| Crystal | Space group | System | Functional | Result |
|---|---|---|---|---|
| monoclinic VSeCl | C2/m | keeping the VSCl lattice | rVV10 | nearest-neighbor distance averaged over all atoms 2.446 Å; average Se-site bond length (3 nearest neighbors) 2.433 Å |
| tetragonal Cs₂HfBr₅I | I4mm | uniaxial strain ∥ [110]: +2%, transverse dimensions constant | r2SCAN meta-GGA | nearest-neighbor distance averaged over all atoms 2.940 Å; shortest bond length from Hf to its first coordination sphere 2.609 Å; first-shell Hf bond distance (max.) 2.878 Å |